Relaxed structures from a DFT study of Sb on Si's site near the interface of Si4O5N2 on Si(001)

They can include metastable forms and reference structures, such as a clean host or a free molecule. Learned potentials proposed many of the starting structures, and made any amorphous part.

A periodic cell (H6N22O54SbSi153, net moment 1 μB), relaxed in r2SCAN:
236
Lattice="11.5491 0 0 0 11.5491 0 -0.5436 -0.5228 28.8671" pbc="T T T"
O 10.857 7.329 0.181
O 0.454 11.228 0.278
O 3.331 11.297 0.344
Si 10.365 11.263 0.517
O 5.156 6.047 0.586
Si 4.578 7.56 0.648
Si 4.974 11.272 0.638
Si 2.104 3.569 0.691
O 9.659 2.703 0.794
Si 5.13 3.31 0.777
Si 8.545 3.886 0.945
Si 9.406 7.443 1.01
Si 2.278 7.587 1.03
Si 1.875 11.315 1.137
O 5.569 8.087 1.831
Si 9.702 1.504 1.958
Si 5.458 5.242 2.029
Si 9.553 9.52 2.004
Si 5.505 1.496 2.108
Si 1.801 5.533 2.055
Si 1.868 1.798 2.252
Si 9.336 5.585 2.316
Si 5.555 9.672 2.299
Si 1.843 9.405 2.415
Si 7.61 1.741 3.24
Si 11.408 5.533 3.447
Si 7.617 9.667 3.428
Si 11.442 1.78 3.518
Si 3.654 5.566 3.53
Si 7.34 5.656 3.481
Si 11.357 9.417 3.542
Si 3.732 1.707 3.634
Si 3.717 9.554 3.764
Si 7.501 3.658 4.744
Si 7.583 -0.039 4.838
Si 11.352 7.469 4.843
Si 7.476 7.641 4.765
Si 3.708 3.674 4.919
Si 11.386 3.68 4.888
Si 3.71 7.508 4.905
Si 11.394 11.382 4.855
Si 3.667 11.439 5.068
Si 5.649 3.667 6.228
Si 9.414 3.695 6.179
Si 1.74 7.518 6.209
Si 9.403 7.528 6.165
Si 5.63 7.564 6.238
Si 5.67 11.419 6.25
Si 9.477 11.433 6.215
Si 1.76 3.677 6.253
Si 1.703 11.405 6.293
Si 9.442 9.473 7.535
Si 1.73 1.771 7.626
Si 5.627 1.764 7.61
Si 9.456 1.786 7.586
Si 1.755 5.616 7.599
Si 5.651 5.617 7.573
Si 9.421 5.621 7.559
Si 1.723 9.452 7.568
Si 5.613 9.485 7.592
Si 3.682 1.748 8.937
Si 3.703 5.625 8.938
Si 11.358 5.625 8.939
Si 3.651 9.486 8.908
Si 7.539 9.482 8.935
Si 11.36 9.481 8.92
Si 7.538 1.752 8.957
Si 11.367 1.774 8.969
Si 7.536 5.621 8.967
Si -0.176 -0.164 10.323
Si 3.655 -0.17 10.303
Si 7.523 -0.164 10.335
Si -0.175 3.69 10.304
Si 3.685 3.67 10.276
Si 7.522 3.673 10.288
Si -0.173 7.581 10.284
Si 3.664 7.585 10.279
Si 7.531 7.573 10.297
Si 9.436 3.638 11.625
Si 1.769 3.653 11.645
Si 5.599 3.678 11.638
Si 9.463 7.601 11.64
Si 5.585 7.652 11.628
Si 1.758 -0.172 11.7
Si 5.563 -0.166 11.673
Si 9.455 -0.158 11.693
Si 1.745 7.554 11.668
Si 9.476 5.607 12.847
Si 5.536 5.685 12.857
Si 5.561 1.753 13.023
Si 1.749 5.58 12.97
Si 1.74 1.753 13.069
Si 9.438 1.757 13.062
Si 1.797 9.459 13.088
Si 5.613 9.519 13.121
Si 9.445 9.491 13.084
Si 7.513 5.769 14.048
Si -0.222 5.428 14.252
Si 3.689 5.665 14.311
Si -0.193 1.706 14.445
Si 7.475 1.72 14.387
Si 3.671 1.809 14.438
Si -0.159 9.416 14.407
Si 3.706 9.456 14.531
Si 7.552 9.623 14.523
Si 7.32 3.853 15.29
Si -0.136 7.355 15.525
Si 7.52 7.544 15.592
Si 3.602 3.8 15.749
Si -0.196 -0.237 15.813
Si 3.73 -0.102 15.815
Si -0.277 3.606 15.84
Si 3.725 7.468 15.867
Si 7.612 -0.016 16.064
Si 9.053 3.849 16.756
Si 5.61 4.446 16.796
Si 9.475 7.071 16.771
Si 5.765 6.798 16.944
Si 1.678 6.859 16.912
Si 1.74 0.195 17.009
H 1.725 1.693 17.01
Si 1.69 4.364 17.061
Si 5.569 -0.042 17.315
N 9.269 5.419 17.416
Si 9.668 -0.043 17.48
O 8.288 2.751 17.788
O 1.369 7.813 18.217
O 5.348 10.11 18.212
O 6.026 3.959 18.345
N 5.632 1.345 18.431
N 9.756 7.626 18.406
O 6.253 6.978 18.506
O 9.457 10.224 18.453
O 10.221 1.098 18.554
Si 6.88 2.603 18.609
O 1.96 3.717 18.553
Si 9.674 6.004 18.951
Si 1.825 -0.05 19.334
Si 9.367 8.927 19.41
O 11.099 5.437 19.474
N 3.538 -0.107 19.611
O 3.404 8.659 19.565
Si 4.409 9.938 19.553
Si 1.794 8.363 19.667
Si 4.514 1.319 19.789
N 1.024 1.486 19.948
Si 7.107 7.072 19.883
Si 1.895 3.041 20.03
N 7.777 8.672 20.002
N 1.157 9.981 19.977
Si 10.85 1.306 20.056
O 7.369 2.34 20.119
N 8.453 5.938 20.124
N 3.46 2.529 20.564
O 1.329 7.105 20.674
O 10.357 9.006 20.744
O 7.539 -0.283 20.777
Si 0.415 5.706 20.829
O 5.396 9.711 20.814
O 10.621 -0.022 20.95
O 10.107 2.484 20.894
H 6.114 6.851 20.935
O 1.291 4.293 20.978
Si 7.003 9.762 21.053
Si -0.095 10.157 21.142
Si 7.014 1.192 21.231
N 5.336 1.151 21.343
Si 8.979 5.665 21.732
N 10.712 5.893 22.039
H 2.863 0.538 22.08
Si 3.851 1.62 22.068
Si 9.202 2.685 22.25
O 8.579 4.172 22.204
O 7.952 1.658 22.459
O 8.069 6.719 22.564
O 7.324 9.311 22.59
O 0.642 10.226 22.591
Si 7.216 7.864 23.313
O 5.624 7.498 23.358
O 3.926 2.061 23.637
O 10.109 2.495 23.557
Si 10.919 6.177 23.733
H 1.115 4.647 23.799
O 10.765 7.75 24.138
Si 1.031 10.842 24.064
O -0.02 0.47 24.328
H 7.047 4.431 24.343
N 0.818 5.473 24.303
O 3.21 8.169 24.327
O 2.505 -0.062 24.351
O 9.593 5.545 24.461
Si 4.688 7.592 24.674
Si 10.571 1.641 24.844
Si 3.56 1.054 24.904
N 7.814 7.806 24.919
N 0.866 9.515 25.116
N 7.066 5.009 25.172
Si 8.346 6.143 25.316
O 4.898 0.296 25.416
O 4.553 6.106 25.35
Si 10.889 8.815 25.361
O 9.768 9.972 25.412
Si 2.177 8.534 25.546
O 9.328 0.98 25.681
O -0.179 2.669 25.791
N 5.368 8.69 25.817
Si 1.278 5.577 25.965
Si 7.051 8.902 26.035
N 7.287 10.629 26.039
O 2.999 1.964 26.117
Si 5.671 5.214 26.142
O 1.774 7.106 26.189
Si 8.927 11.069 26.278
O 2.396 4.495 26.393
Si 5.924 -0.023 26.651
N 5.01 3.743 26.745
O 2.938 9.404 26.666
O 10.844 8.072 26.795
N 8.843 6.23 26.944
Si 3.322 3.316 26.987
N -0.07 5.383 26.995
Si 4.44 9.153 27.175
O 6.459 1.384 27.266
Sb 10.553 3.577 27.324
O 6.243 6.106 27.388
Si 10.43 6.642 27.433
O 7.432 8.439 27.556
Si 6.012 2.845 27.851
Si 7.575 6.848 27.94
N 5.099 10.588 27.881
O 9.246 10.991 27.876
O 4.371 7.94 28.229
O 7.388 3.628 28.306
O 0.39 2.836 28.469
H 1.187 7.306 28.551
N 3.085 3.001 28.698

A periodic cell (H6N22O54SbSi153, charge -1), relaxed in r2SCAN:
236
Lattice="11.5491 0 0 0 11.5491 0 -0.5436 -0.5228 28.8671" pbc="T T T"
O 10.876 7.386 0.219
Si 9.384 4.224 0.313
O 0.435 11.238 0.309
O 3.326 11.306 0.353
Si 10.344 11.287 0.54
Si 2.056 3.563 0.617
O 5.15 6.059 0.585
Si 4.571 7.571 0.649
Si 4.971 11.285 0.642
O 9.517 2.644 0.742
Si 5.126 3.326 0.786
Si 2.268 7.593 1.022
Si 9.423 7.43 1.054
Si 1.867 11.328 1.145
O 5.548 8.092 1.848
Si 9.626 1.55 1.942
Si 5.429 5.253 2.032
Si 1.758 5.529 2.018
Si 9.54 9.525 2.008
Si 5.491 1.509 2.119
Si 1.839 1.824 2.229
Si 9.313 5.499 2.279
Si 5.545 9.68 2.305
Si 1.833 9.41 2.413
Si 7.583 1.707 3.296
Si 11.37 5.561 3.426
Si 7.609 9.649 3.431
Si 11.403 1.813 3.486
Si 3.612 5.572 3.503
Si 7.333 5.616 3.452
Si 11.346 9.431 3.541
Si 3.701 1.726 3.621
Si 3.702 9.56 3.765
Si 7.483 3.647 4.748
Si 7.465 7.607 4.742
Si 11.346 7.476 4.833
Si 11.374 11.409 4.833
Si 7.559 -0.07 4.856
Si 3.692 3.689 4.909
Si 11.378 3.704 4.869
Si 3.693 7.506 4.894
Si 3.644 11.453 5.058
Si 9.393 7.523 6.149
Si 1.745 3.685 6.244
Si 5.632 3.669 6.223
Si 9.41 3.695 6.167
Si 1.729 7.526 6.204
Si 5.621 7.557 6.222
Si 9.468 11.433 6.212
Si 1.681 11.417 6.281
Si 5.642 11.415 6.254
Si 9.415 5.62 7.55
Si 9.432 9.467 7.524
Si 1.721 1.778 7.619
Si 5.615 1.766 7.607
Si 9.45 1.789 7.578
Si 1.748 5.622 7.594
Si 5.64 5.617 7.569
Si 1.712 9.46 7.559
Si 5.596 9.476 7.586
Si 3.672 1.747 8.934
Si 7.531 1.751 8.949
Si 3.696 5.627 8.935
Si 11.352 5.624 8.933
Si 3.638 9.486 8.905
Si 7.529 9.479 8.924
Si 11.35 9.477 8.913
Si 11.361 1.773 8.964
Si 7.531 5.62 8.957
Si -0.179 -0.168 10.318
Si 3.651 -0.172 10.301
Si 7.52 -0.168 10.326
Si -0.176 3.688 10.3
Si 3.682 3.668 10.273
Si 7.521 3.672 10.28
Si -0.176 7.579 10.28
Si 3.658 7.585 10.277
Si 7.529 7.571 10.289
Si 1.768 3.648 11.643
Si 9.435 3.634 11.62
Si 5.601 3.673 11.632
Si 5.585 7.648 11.621
Si 9.462 7.598 11.636
Si 1.756 -0.178 11.698
Si 5.564 -0.171 11.669
Si 9.452 -0.164 11.688
Si 1.742 7.55 11.668
Si 9.479 5.602 12.843
Si 5.542 5.68 12.85
Si 5.569 1.748 13.018
Si 1.754 5.574 12.969
Si 1.744 1.747 13.067
Si 9.441 1.751 13.057
Si 1.799 9.454 13.089
Si 5.619 9.513 13.118
Si 9.449 9.486 13.082
Si 7.518 5.762 14.046
Si -0.218 5.42 14.248
Si 3.7 5.654 14.306
Si -0.189 1.697 14.441
Si 7.482 1.712 14.387
Si 3.681 1.8 14.431
Si -0.155 9.41 14.411
Si 3.714 9.447 14.528
Si 7.559 9.613 14.524
Si 7.333 3.846 15.289
Si -0.126 7.344 15.525
Si 7.534 7.534 15.595
Si 3.618 3.789 15.745
Si -0.186 -0.241 15.818
Si 3.747 -0.11 15.81
Si -0.266 3.596 15.836
Si 3.743 7.455 15.864
Si 7.629 -0.025 16.065
Si 9.068 3.837 16.755
Si 5.626 4.435 16.799
Si 9.489 7.054 16.776
Si 1.696 6.837 16.899
Si 1.759 0.194 17.001
H 1.74 1.692 16.994
Si 5.784 6.788 16.952
Si 1.706 4.343 17.058
Si 5.587 -0.052 17.312
N 9.284 5.403 17.422
Si 9.686 -0.05 17.497
O 8.305 2.733 17.781
O 1.399 7.785 18.207
O 5.37 10.095 18.203
O 6.047 3.944 18.345
N 5.653 1.332 18.431
N 9.775 7.608 18.406
O 9.478 10.202 18.45
O 1.981 3.696 18.549
O 6.28 6.968 18.511
O 10.232 1.075 18.588
Si 6.902 2.587 18.611
Si 9.693 5.988 18.958
Si 1.851 -0.065 19.322
Si 9.394 8.908 19.413
O 11.119 5.424 19.48
Si 4.437 9.922 19.549
N 3.563 -0.124 19.605
O 3.438 8.637 19.556
Si 1.827 8.34 19.653
Si 4.539 1.303 19.794
N 1.05 1.466 19.947
Si 7.132 7.061 19.894
N 1.182 9.958 19.932
Si 1.917 3.023 20.031
N 7.804 8.662 20.008
Si 10.879 1.274 20.088
O 7.396 2.328 20.118
N 8.476 5.926 20.133
N 3.484 2.511 20.564
O 1.359 7.088 20.664
O 10.397 8.975 20.734
O 7.57 -0.29 20.781
Si 0.438 5.692 20.837
O 5.427 9.704 20.807
O 10.14 2.446 20.931
H 6.131 6.843 20.938
O 10.682 -0.063 20.975
O 1.313 4.277 20.971
Si 7.033 9.755 21.059
Si -0.037 10.109 21.135
Si 7.047 1.187 21.24
N 5.366 1.141 21.342
Si 9.004 5.658 21.748
N 10.739 5.887 22.047
H 2.901 0.514 22.078
Si 3.879 1.605 22.074
O 8.61 4.16 22.203
Si 9.241 2.675 22.294
O 7.979 1.653 22.471
O 0.771 10.107 22.543
O 8.087 6.725 22.556
O 7.349 9.307 22.594
Si 7.242 7.862 23.328
O 5.649 7.505 23.369
O 3.954 2.046 23.636
O 10.137 2.518 23.603
Si 10.944 6.168 23.748
H 1.008 4.529 23.907
Si 1.059 10.798 24.017
O -0.092 0.35 24.096
O 10.807 7.739 24.153
N 0.829 5.439 24.32
O 3.245 8.182 24.334
O 2.497 -0.043 24.36
H 7.103 4.384 24.417
O 9.596 5.555 24.447
Si 4.721 7.602 24.693
Si 10.712 1.589 24.814
Si 3.58 1.049 24.915
N 7.84 7.813 24.929
N 0.891 9.511 25.118
N 7.083 5.034 25.189
Si 8.372 6.149 25.338
O 4.922 0.283 25.416
O 4.58 6.122 25.374
Si 10.921 8.799 25.387
O 9.779 9.93 25.446
Si 2.204 8.532 25.55
O 9.451 0.946 25.671
O 0.162 2.456 25.694
N 5.403 8.705 25.83
Si 1.297 5.569 25.984
Si 7.089 8.925 26.046
N 7.318 10.656 26.045
O 3.073 1.969 26.133
Si 5.699 5.233 26.175
O 1.801 7.1 26.176
Si 8.973 -0.474 26.285
O 2.437 4.505 26.396
Si 5.952 0.003 26.665
O 2.962 9.406 26.67
N 5.048 3.768 26.791
O 10.896 8.054 26.817
Si 3.362 3.327 26.995
N -0.034 5.383 27.033
N 8.879 6.241 26.961
Sb 10.542 3.554 27.139
Si 4.467 9.169 27.182
O 6.472 1.411 27.289
O 6.269 6.156 27.397
Si 10.466 6.634 27.479
O 7.481 8.462 27.564
Si 6.081 2.885 27.904
N 5.114 10.608 27.891
O 9.249 10.993 27.89
Si 7.612 6.87 27.961
O 4.388 7.962 28.244
O 7.421 3.704 28.298
O 0.357 2.808 28.394
H 1.198 7.343 28.541
N 3.086 3.003 28.698

A periodic cell (H6N22O54SbSi153, charge +1), relaxed in r2SCAN:
236
Lattice="11.5491 0 0 0 11.5491 0 -0.5436 -0.5228 28.8671" pbc="T T T"
O 10.851 7.406 0.18
O 0.435 11.245 0.296
O 3.325 11.29 0.346
Si 9.14 4.136 0.409
Si 10.347 11.27 0.529
O 5.121 6.037 0.557
Si 4.567 7.561 0.626
Si 4.969 11.261 0.639
Si 2.136 3.553 0.722
O 9.449 2.626 0.789
Si 5.137 3.292 0.781
Si 9.4 7.501 1.017
Si 2.275 7.591 1.026
Si 1.869 11.31 1.138
O 5.578 8.07 1.8
Si 9.627 1.482 1.992
Si 5.432 5.236 1.997
Si 9.546 9.547 2.029
Si 5.505 1.476 2.115
Si 1.828 5.531 2.051
Si 9.408 5.581 2.236
Si 1.867 1.783 2.265
Si 5.552 9.651 2.289
Si 1.837 9.401 2.416
Si 7.584 1.638 3.313
Si 7.366 5.54 3.383
Si 11.443 5.519 3.438
Si 7.606 9.627 3.43
Si 11.42 1.786 3.5
Si 3.669 5.555 3.532
Si 11.359 9.413 3.548
Si 3.733 1.697 3.644
Si 3.718 9.537 3.756
Si 7.515 3.601 4.738
Si 7.515 7.559 4.7
Si 11.36 7.457 4.835
Si 11.385 11.383 4.849
Si 3.715 3.663 4.922
Si 11.389 3.67 4.886
Si 3.719 7.494 4.899
Si 7.565 11.431 4.884
Si 3.666 11.419 5.066
Si 5.657 3.643 6.224
Si 9.422 3.674 6.18
Si 1.749 7.498 6.203
Si 5.66 7.511 6.2
Si 9.411 7.493 6.152
Si 9.481 11.409 6.226
Si 1.764 3.665 6.252
Si 1.699 11.396 6.285
Si 5.652 11.385 6.273
Si 9.445 9.442 7.53
Si 5.632 1.744 7.613
Si 1.733 1.757 7.624
Si 9.459 1.767 7.589
Si 1.758 5.601 7.599
Si 5.66 5.59 7.57
Si 9.424 5.599 7.56
Si 1.723 9.437 7.557
Si 5.629 9.435 7.578
Si 3.684 1.734 8.936
Si 3.709 5.607 8.934
Si 11.361 5.608 8.94
Si 3.658 9.454 8.893
Si 7.545 9.46 8.933
Si 11.364 9.457 8.915
Si 7.541 1.738 8.96
Si 11.372 1.758 8.969
Si 7.54 5.604 8.968
Si -0.173 -0.184 10.319
Si 7.527 -0.182 10.333
Si -0.172 3.674 10.306
Si 3.688 3.655 10.277
Si 7.525 3.659 10.291
Si -0.171 7.563 10.286
Si 3.666 7.566 10.277
Si 7.535 7.556 10.3
Si 3.664 11.355 10.29
Si 1.772 3.641 11.646
Si 9.439 3.626 11.628
Si 5.6 3.667 11.641
Si 5.587 7.64 11.627
Si 9.466 7.588 11.642
Si 1.765 -0.19 11.692
Si 5.566 -0.179 11.671
Si 9.458 -0.172 11.691
Si 1.748 7.538 11.668
Si 9.479 5.596 12.85
Si 5.536 5.675 12.859
Si 5.562 1.741 13.024
Si 1.751 5.568 12.973
Si 1.744 1.738 13.065
Si 9.441 1.744 13.062
Si 1.801 9.446 13.086
Si 5.614 9.508 13.121
Si 9.447 9.48 13.084
Si 7.514 5.761 14.05
Si -0.219 5.422 14.256
Si 3.689 5.658 14.315
Si -0.189 1.697 14.444
Si 7.477 1.712 14.387
Si 3.672 1.8 14.44
Si -0.155 9.409 14.406
Si 3.708 9.449 14.532
Si 7.553 9.615 14.523
Si 7.321 3.846 15.291
Si -0.134 7.351 15.528
Si 7.52 7.538 15.594
Si -0.192 -0.245 15.812
Si 3.731 -0.11 15.819
Si -0.275 3.6 15.841
Si 3.601 3.793 15.752
Si 3.724 7.463 15.871
Si 7.613 -0.022 16.064
Si 9.055 3.847 16.757
Si 5.611 4.441 16.798
Si 9.476 7.07 16.774
Si 5.764 6.793 16.947
Si 1.676 6.863 16.921
Si 1.74 0.187 17.015
H 1.726 1.686 17.015
Si 1.688 4.364 17.062
Si 5.571 -0.047 17.318
N 9.271 5.417 17.42
Si 9.67 -0.043 17.476
O 8.289 2.75 17.789
O 1.364 7.818 18.227
O 5.347 10.109 18.221
O 6.026 3.957 18.347
N 5.636 1.343 18.434
N 9.754 7.628 18.411
O 10.225 1.111 18.538
O 6.251 6.975 18.51
O 9.461 10.231 18.459
Si 6.883 2.602 18.61
O 1.953 3.723 18.558
Si 9.674 6.005 18.953
Si 1.824 -0.047 19.344
Si 9.366 8.931 19.413
O 11.097 5.438 19.483
N 3.536 -0.103 19.619
O 3.398 8.664 19.576
Si 4.406 9.94 19.56
Si 1.789 8.369 19.677
Si 4.515 1.322 19.788
Si 7.105 7.074 19.884
Si 10.846 1.32 20.041
N 1.022 1.492 19.953
Si 1.895 3.046 20.032
N 7.776 8.673 20.005
N 1.155 9.988 20.005
O 7.374 2.341 20.122
N 8.453 5.94 20.131
N 3.463 2.536 20.562
O 1.325 7.109 20.686
O 7.538 -0.283 20.784
Si 0.418 5.708 20.831
O 10.35 9.017 20.755
O 5.393 9.712 20.823
O 10.594 -0.007 20.927
O 10.11 2.499 20.891
H 6.121 6.854 20.945
O 1.295 4.298 20.988
Si 7 9.763 21.053
Si -0.114 10.182 21.145
Si 7.014 1.193 21.231
N 5.337 1.157 21.345
Si 8.98 5.665 21.732
N 10.714 5.892 22.048
H 2.86 0.559 22.089
Si 3.854 1.635 22.063
Si 9.201 2.687 22.242
O 8.584 4.176 22.223
O 7.955 1.66 22.461
O 8.079 6.71 22.59
O 7.324 9.309 22.593
O 0.586 10.316 22.615
Si 7.22 7.865 23.312
O 5.629 7.49 23.366
O 3.934 2.084 23.634
O 10.108 2.485 23.556
Si 10.917 6.197 23.731
H 1.179 4.726 23.782
O 10.755 7.776 24.119
Si 1.023 10.895 24.083
H 7.044 4.451 24.348
N 0.818 5.501 24.323
O 3.205 8.171 24.326
O 2.511 -0.041 24.35
O 0.014 0.537 24.461
O 9.614 5.562 24.5
Si 4.684 7.596 24.672
Si 3.559 1.082 24.896
Si 10.518 1.67 24.874
N 7.817 7.816 24.927
N 0.862 9.54 25.104
N 7.071 5.015 25.187
Si 8.345 6.157 25.322
Si 10.88 8.852 25.328
O 4.893 0.333 25.438
O 4.545 6.11 25.357
O 9.764 10.014 25.393
Si 2.176 8.568 25.536
O 9.285 1.011 25.715
O -0.308 2.756 25.844
N 5.363 8.697 25.813
Si 1.299 5.622 25.968
Si 7.043 8.915 26.03
N 7.276 10.64 26.04
O 2.975 2 26.098
Si 5.668 5.226 26.148
O 1.772 7.148 26.209
Si 8.911 -0.469 26.285
O 2.377 4.519 26.441
O 2.938 9.446 26.649
Si 5.922 -0.007 26.659
N 5.006 3.752 26.755
O 10.825 8.114 26.768
Si 3.322 3.326 26.99
N -0.06 5.451 27.023
N 8.838 6.232 26.966
Si 4.433 9.17 27.166
O 6.48 1.395 27.277
Sb 10.641 3.691 27.403
O 6.234 6.126 27.394
Si 10.41 6.714 27.438
O 7.431 8.458 27.555
Si 6.01 2.849 27.852
Si 7.559 6.874 27.949
N 5.099 10.597 27.884
O 9.236 10.993 27.883
O 7.37 3.696 28.246
O 4.348 7.949 28.21
O 0.394 2.816 28.502
H 1.18 7.302 28.548
N 3.093 2.975 28.696

A periodic cell (H6N22O54SbSi153, charge -1), relaxed in r2SCAN:
236
Lattice="11.5491 0 0 0 11.5491 0 -0.5436 -0.5228 28.8671" pbc="T T T"
O 10.864 7.349 0.185
O 0.503 11.172 0.221
O 3.34 11.274 0.333
Si 10.417 11.233 0.494
O 5.16 6.044 0.597
Si 4.979 11.269 0.646
Si 2.079 3.571 0.702
Si 4.584 7.556 0.665
O 9.705 2.688 0.769
Si 5.088 3.3 0.791
Si 9.419 7.421 1.039
Si 2.284 7.582 1.05
Si 8.437 3.714 1.107
Si 1.889 11.297 1.125
O 5.588 8.095 1.83
Si 9.758 1.468 1.9
Si 5.473 5.232 2.038
Si 9.556 9.52 1.993
Si 5.482 1.49 2.109
Si 1.789 5.532 2.075
Si 1.863 1.785 2.248
Si 9.34 5.532 2.286
Si 5.574 9.68 2.303
Si 1.85 9.406 2.43
Si 7.626 1.926 3.048
Si 7.633 9.726 3.435
Si 11.441 1.763 3.51
Si 11.383 5.542 3.453
Si 3.658 5.563 3.529
Si 7.359 5.705 3.478
Si 11.355 9.421 3.542
Si 3.722 1.694 3.635
Si 3.73 9.556 3.767
Si 7.492 3.699 4.724
Si 7.591 0.086 4.763
Si 11.352 7.473 4.847
Si 7.478 7.687 4.753
Si 3.705 3.669 4.915
Si 11.379 3.675 4.876
Si 3.713 7.508 4.906
Si 11.392 11.381 4.861
Si 3.675 11.437 5.08
Si 9.45 -0.106 6.189
Si 1.752 3.676 6.243
Si 5.653 3.675 6.217
Si 9.402 3.701 6.164
Si 1.74 7.527 6.208
Si 9.4 7.544 6.161
Si 5.637 7.577 6.234
Si 5.705 11.431 6.22
Si 1.704 11.402 6.293
Si 9.419 5.627 7.545
Si 9.44 9.492 7.524
Si 1.728 1.773 7.621
Si 5.628 1.767 7.594
Si 9.451 1.79 7.57
Si 1.752 5.618 7.591
Si 5.648 5.624 7.563
Si 1.723 9.455 7.574
Si 5.613 9.505 7.579
Si 3.684 1.752 8.927
Si 7.536 1.758 8.945
Si 3.701 5.632 8.93
Si 11.354 5.633 8.93
Si 3.655 9.492 8.904
Si 7.537 9.489 8.925
Si 11.354 9.486 8.916
Si 11.361 1.779 8.958
Si 7.534 5.625 8.956
Si -0.179 -0.158 10.317
Si 3.653 -0.164 10.298
Si 7.521 -0.158 10.327
Si -0.177 3.695 10.295
Si 3.684 3.674 10.268
Si 7.52 3.677 10.279
Si -0.175 7.586 10.28
Si 3.663 7.59 10.274
Si 7.529 7.578 10.287
Si 9.434 3.642 11.619
Si 1.767 3.658 11.638
Si 5.598 3.682 11.632
Si 9.46 7.604 11.634
Si 5.585 7.654 11.621
Si 1.756 -0.167 11.695
Si 5.562 -0.161 11.668
Si 9.451 -0.154 11.688
Si 1.743 7.558 11.663
Si 9.475 5.611 12.843
Si 5.536 5.688 12.854
Si 5.559 1.757 13.019
Si 1.749 5.584 12.966
Si 1.737 1.758 13.064
Si 9.435 1.762 13.058
Si 1.794 9.463 13.083
Si 5.611 9.522 13.115
Si 9.442 9.494 13.078
Si 7.513 5.771 14.047
Si -0.223 5.433 14.249
Si 3.689 5.667 14.308
Si -0.195 1.709 14.442
Si 7.473 1.724 14.385
Si 3.669 1.812 14.434
Si -0.161 9.418 14.404
Si 3.705 9.459 14.526
Si 7.55 9.624 14.519
Si 7.319 3.856 15.29
Si -0.137 7.358 15.525
Si 7.52 7.546 15.592
Si 3.602 3.803 15.748
Si -0.199 -0.235 15.811
Si 3.728 -0.1 15.812
Si -0.278 3.609 15.838
Si 3.725 7.471 15.866
Si 7.61 -0.015 16.061
Si 9.053 3.852 16.755
Si 5.61 4.448 16.797
Si 9.475 7.074 16.773
Si 5.766 6.8 16.945
Si 1.678 6.862 16.911
Si 1.738 0.194 17.008
H 1.723 1.693 17.016
Si 1.69 4.364 17.06
Si 5.566 -0.041 17.312
N 9.269 5.421 17.419
Si 9.665 -0.042 17.479
O 8.288 2.754 17.79
O 1.368 7.814 18.219
O 5.346 10.111 18.213
O 6.025 3.959 18.347
N 5.63 1.346 18.432
N 9.755 7.628 18.411
O 6.256 6.979 18.508
O 9.455 10.226 18.456
O 10.22 1.099 18.553
Si 6.88 2.602 18.609
O 1.962 3.717 18.553
Si 9.674 6.005 18.953
Si 1.824 -0.051 19.334
Si 9.366 8.928 19.414
O 11.1 5.439 19.476
N 3.536 -0.107 19.612
O 3.402 8.659 19.567
Si 4.408 9.938 19.554
Si 1.791 8.363 19.669
Si 4.513 1.319 19.791
N 1.023 1.487 19.947
Si 7.108 7.069 19.887
Si 1.896 3.041 20.031
N 7.776 8.67 20.007
N 1.155 9.981 19.981
Si 10.848 1.307 20.055
O 7.369 2.334 20.118
N 8.453 5.935 20.127
N 3.46 2.528 20.567
O 1.327 7.104 20.676
O 10.356 9.01 20.748
O 7.538 -0.289 20.785
Si 0.412 5.705 20.834
O 5.395 9.71 20.814
O 10.619 -0.02 20.947
O 10.106 2.486 20.892
H 6.112 6.848 20.935
O 1.291 4.292 20.977
Si 7.001 9.756 21.062
Si -0.095 10.161 21.148
Si 7.015 1.189 21.233
N 5.337 1.15 21.343
Si 8.977 5.664 21.738
N 10.71 5.886 22.042
H 2.864 0.536 22.08
Si 3.852 1.617 22.073
O 8.578 4.168 22.205
Si 9.205 2.683 22.254
O 7.954 1.657 22.459
O 8.064 6.722 22.56
O 7.317 9.304 22.597
O 0.641 10.242 22.595
Si 7.213 7.857 23.326
O 5.622 7.487 23.367
O 3.931 2.055 23.639
O 10.118 2.485 23.553
Si 10.914 6.169 23.74
H 1.071 4.606 23.83
O 10.771 7.745 24.125
Si 1.035 10.845 24.076
O -0.009 0.478 24.348
N 0.808 5.458 24.309
O 3.212 8.151 24.332
O 2.511 -0.064 24.352
H 7.049 4.416 24.364
O 9.581 5.547 24.458
Si 4.69 7.577 24.689
Si 3.567 1.05 24.914
Si 10.566 1.643 24.857
N 7.813 7.799 24.928
N 0.868 9.507 25.111
N 7.066 5 25.189
Si 8.342 6.135 25.336
O 4.905 0.289 25.418
O 4.56 6.092 25.364
Si 10.888 8.809 25.353
O 9.768 9.967 25.38
Si 2.176 8.521 25.548
O 9.315 0.967 25.666
O -0.211 2.676 25.812
N 5.367 8.679 25.826
Si 1.264 5.563 25.978
N 7.287 10.617 26.046
O 3.003 1.961 26.121
Si 7.049 8.891 26.053
Si 5.673 5.2 26.168
O 1.761 7.096 26.184
Si 8.931 11.053 26.269
O 2.394 4.487 26.383
Si 5.927 -0.028 26.664
O 2.937 9.395 26.663
N 5.009 3.734 26.769
O 10.837 8.066 26.782
Si 3.319 3.316 27
N -0.079 5.375 27.009
N 8.844 6.226 26.957
Si 4.437 9.144 27.186
O 6.45 1.378 27.279
Sb 10.509 3.574 27.36
O 6.249 6.098 27.403
Si 10.43 6.642 27.444
O 7.432 8.425 27.569
Si 6.002 2.833 27.899
N 5.101 10.578 27.883
O 9.282 10.957 27.853
Si 7.581 6.835 27.97
O 4.36 7.926 28.231
O 7.353 3.588 28.424
O 0.366 2.838 28.479
H 1.203 7.307 28.567
N 3.053 3.011 28.701
